Calculated properties

- amorphous Al2O3 with 7.2 OH per 100 Å² of surface, reaction O-[C2H5]* + MoO2Cl2 → O-MoO2Cl* + [C2H5]Cl at a full inhibitor layer of iodoethane (bound by EtI + H* → C2H5* + HI; 4.5 per nm²), lateral cell area 1.11 nm², under 10 Pa of gas: transition-state theory on r2SCAN+rVV10 (remark: not checked against measurements; from a constrained structure, not a true saddle; one patch of a glass that a learned potential made; the slab has a lower form; with estimated vibrations) log10 of the attempt frequency for reaction from the adsorbed state in s⁻¹ at 400 °C 13.2, log10 k_fwd (k_fwd in s⁻¹, adsorbed reactant) at 400 °C 1.8
- amorphous Si3N4 surface with 4.3 NH2 nm⁻² and 4.3 NH nm⁻², reaction Mo(CO)6 → MoC6O6(NH2)* (in which the surface's Si-N bond parts, with what it took from the surface in brackets) at a full inhibitor layer of 1,2,4-triazole (bound by triazole + NH2* → C2H2N3* + NH3; 3.4 per nm²), lateral cell area 1.16 nm², under 10 Pa of gas: transition-state theory on r2SCAN+rVV10 (remark: not checked against measurements; its edge-sharing tetrahedra may be unusually reactive; one patch of a glass that a learned potential made; the slab has a lower form; with estimated vibrations) log10 of the attempt frequency for reaction from the adsorbed state in s⁻¹ at 250 °C 12.2, log10 k_fwd (k_fwd in s⁻¹, adsorbed reactant) at 250 °C -6.4
- amorphous HfO2 with 6.7 OH per 100 Å² of surface, reaction O-[C3H9Si]* + Ru(EtCp)2 → O-Ru(EtCp)* + [C3H9Si]EtCp (Ru(EtCp)2 = bis(ethylcyclopentadienyl)ruthenium) at a full inhibitor layer of (dimethylamino)trimethylsilane (bound by SiMe3(NMe2) + H* → SiC3H9* + C2H7N; 2.5 per nm²), lateral cell area 1.19 nm², under 10 Pa of gas: transition-state theory on r2SCAN+rVV10 (remark: not checked against measurements; from a constrained structure, not a true saddle; one patch of a glass that a learned potential made; with estimated vibrations) log10 of the attempt frequency for reaction from the adsorbed state in s⁻¹ at 250 °C 12.5, log10 k_fwd (k_fwd in s⁻¹, adsorbed reactant) at 250 °C -35.5
- Ru (0001), bare, reaction HfCp(NMe2)3 → Hf(C5H5)(NMe2)2* + NMe2* (HfCp(NMe2)3 = (cyclopentadienyl)tris(dimethylamido)hafnium) at a full inhibitor layer of ethanol (bound by EtOH → C2H5O* + ½ H2; 5.7 per nm²), lateral cell area 1.57 nm², under 10 Pa of gas: transition-state theory on r2SCAN+rVV10 (remark: not checked against measurements; an unconfirmed saddle; includes a rearrangement of the surface; the inhibitors move aside, over an unknown barrier; with estimated vibrations) log10 of the attempt frequency for reaction from the adsorbed state in s⁻¹ at 250 °C 8.4, log10 k_fwd (k_fwd in s⁻¹, adsorbed reactant) at 250 °C -8.3
- Co (0001), bare, reaction MoO2Cl2 → MoO2Cl* + Cl* at a full inhibitor layer of (dimethylamino)trimethylsilane (bound by SiMe3(NMe2) → SiC5H14N* + ½ H2; 2.0 per nm²), lateral cell area 1.47 nm², under 10 Pa of gas: transition-state theory on r2SCAN+rVV10 (remark: not checked against measurements; from a constrained structure, not a true saddle; with estimated vibrations) log10 of the attempt frequency for reaction from the adsorbed state in s⁻¹ at 400 °C 13.2, log10 k_fwd (k_fwd in s⁻¹, adsorbed reactant) at 400 °C 12.7
- bare Cu(111), reaction HfCpCl3 → HfCl3* + C5H5* (HfCpCl3 = trichloro(cyclopentadienyl)hafnium) at a full inhibitor layer of aniline (bound by aniline → C6H6N* + ½ H2; 5.4 per nm²), less one molecule per cell,, 1.48 nm² cell, gas at 10 Pa: transition-state theory on r2SCAN+rVV10 (remark: not checked against measurements; the top may be a constrained point on the way into the layer; with estimated vibrations) log10 of the attempt frequency for reaction from the adsorbed state in s⁻¹ at 250 °C 12.7, log10 k_fwd (k_fwd in s⁻¹, adsorbed reactant) at 250 °C -10.1
- H-capped silicon (100)-(2×1) surface, one H on each atom of the dimers, reaction Si-H* + SiH3(NSi2H6) → Si-NSi2H6* + SiH4, lateral cell area 1.18 nm², under 10 Pa of gas: transition-state theory on r2SCAN+rVV10 (remark: this method missed its lab check on sticking probabilities; the saddle covers only part of the step; with estimated vibrations) log10 of the attempt frequency for reaction from the adsorbed state in s⁻¹ at 250 °C 10.9, log10 k_fwd (k_fwd in s⁻¹, adsorbed reactant) at 250 °C -5.1
- W (110), bare, reaction Hf(NEtMe)4 → Hf(NEtMe)3* + NEtMe* (Hf(NEtMe)4 = tetrakis(ethylmethylamido)hafnium) at a full inhibitor layer of 3-hexyne (bound by hexyne → C6H9* + ½ H2; 3.4 per nm²), less one molecule per cell,, lateral cell area 1.48 nm², under 10 Pa of gas: transition-state theory on r2SCAN+rVV10 (remark: not checked against measurements; from a constrained structure, not a true saddle; with estimated vibrations) log10 of the attempt frequency for reaction from the adsorbed state in s⁻¹ at 250 °C 9.6, log10 k_fwd (k_fwd in s⁻¹, adsorbed reactant) at 250 °C -34.7
- pristine (100) surface of TiN, reaction Ru(tmm)(CO)3 → C7H5O3Ru* + H* (by C-H scission, with the H going to the surface's N; Ru(tmm)(CO)3 = tricarbonyl(trimethylenemethane)ruthenium), lateral cell area 1.16 nm², under 10 Pa of gas: transition-state theory on r2SCAN+rVV10 (remark: this method missed its lab check on sticking probabilities; with estimated vibrations) log10 of the attempt frequency for reaction from the adsorbed state in s⁻¹ at 250 °C 12.7, log10 k_fwd (k_fwd in s⁻¹, adsorbed reactant) at 250 °C -5.1
- amorphous InGaZnO4 with 6.9 OH per 100 Å² of surface, reaction HfCl4 → HfCl3* + Cl* at a full inhibitor layer of aniline (bound by aniline + OH* → C6H6N* + H2O; 4.3 per nm²), less one molecule per cell,, lateral cell area 1.16 nm², under 10 Pa of gas: transition-state theory on r2SCAN+rVV10 (remark: not checked against measurements; from a constrained structure, not a true saddle; one patch of a glass that a learned potential made; the slab has a lower form; with estimated vibrations) log10 of the attempt frequency for reaction from the adsorbed state in s⁻¹ at 250 °C 13.1, log10 k_fwd (k_fwd in s⁻¹, adsorbed reactant) at 250 °C 6.0
- Mo (110), bare, reaction [C2H5S]* + MoO2Cl2 → Cl* + [C2H5S]MoO2Cl* at a full inhibitor layer of ethanethiol (bound by EtSH → C2H5S* + ½ H2; 5.9 per nm²), lateral cell area 1.54 nm², under 10 Pa of gas: transition-state theory on r2SCAN+rVV10 (remark: not checked against measurements; from a constrained structure, not a true saddle; its electronic state is in doubt; the adsorbed precursor is ionized, so this holds only at about one per cell; the top may be a constrained point on the way into the layer; with estimated vibrations) log10 of the attempt frequency for reaction from the adsorbed state in s⁻¹ at 400 °C 11.8, log10 k_fwd (k_fwd in s⁻¹, adsorbed reactant) at 400 °C 1.2
- amorphous SiO2 with 4.1 OH per nm², reaction MoF6 → MoF5* + F* at a full inhibitor layer of acetic acid (bound by AcOH + OH* → C2H3O2* + H2O; 3.4 per nm²), 1.45 nm² cell, gas at 10 Pa: transition-state theory on r2SCAN+rVV10 (remark: not checked against measurements; an unconfirmed saddle; one patch of a glass that a learned potential made; the slab has a lower form; with estimated vibrations) log10 of the attempt frequency for reaction from the adsorbed state in s⁻¹ at 400 °C 13.2, log10 k_fwd (k_fwd in s⁻¹, adsorbed reactant) at 400 °C 2.2
- amorphous Ta2O5 with 4.7 OH per nm², reaction Hf(NEtMe)4 → Hf(NEtMe)3* + NEtMe* (Hf(NEtMe)4 = tetrakis(ethylmethylamido)hafnium), 1.27 nm² cell, gas at 10 Pa: transition-state theory on r2SCAN+rVV10 (remark: this method missed its lab check on sticking probabilities; crowded by its periodic images; one patch of a glass that a learned potential made; other bonds change too; the slab has a lower form; with estimated vibrations) log10 of the attempt frequency for reaction from the adsorbed state in s⁻¹ at 250 °C 13.1, log10 k_fwd (k_fwd in s⁻¹, adsorbed reactant) at 250 °C 6.3
- amorphous TiO2 with 4.1 OH per nm², reaction Mo(MeCp)(CO)2(NO) → Mo(MeCp)(CO)(NO)* + CO (Mo(MeCp)(CO)2(NO) = dicarbonyl(methylcyclopentadienyl)(nitrosyl)molybdenum), 1.46 nm² cell, gas at 10 Pa: transition-state theory on r2SCAN+rVV10 (remark: this method missed its lab check on sticking probabilities; one patch of a glass that a learned potential made; with estimated vibrations) log10 of the attempt frequency for reaction from the adsorbed state in s⁻¹ at 250 °C 12.1, log10 k_fwd (k_fwd in s⁻¹, adsorbed reactant) at 250 °C -0.9
- native copper oxide modeled as Cu2O(100) with 5.6 bridging OH nm⁻², reaction O-[C4H12NSi]* + MoCl5 → O-MoCl4* + [C4H12NSi]Cl at a full inhibitor layer of bis(dimethylamino)dimethylsilane (bound by SiMe2(NMe2)2 + H* → SiC4H12N* + C2H7N; 1.4 per nm²), lateral cell area 1.43 nm², under 10 Pa of gas: transition-state theory on r2SCAN+rVV10 (remark: not checked against measurements; with estimated vibrations) log10 of the attempt frequency for reaction from the adsorbed state in s⁻¹ at 400 °C 13.5, log10 k_fwd (k_fwd in s⁻¹, adsorbed reactant) at 400 °C -1.9